K2NiF4-type calcium orthogermanate (space group I4/mmm, #139) by PBE → calculated smallest direct gap 3.784 eV
AlGa3N4 (space group Pm) by PET-OMAD-S (machine-learned potential) → energy relative to the Cm order with 42% unlike pairs -0.353 meV/atom
HfTa4NbC6 (space group P3m1), +2.4% uniaxial strain along [11-20] by PET-OMat-S (machine-learned potential) → energy relative to the unstrained cell 8.161 meV/atom, uniaxial stress, positive in tension 9.531 GPa
Ga3PSb2 (space group Imm2) by r²SCAN+D3(BJ) → calculated smallest direct gap 0.562 eV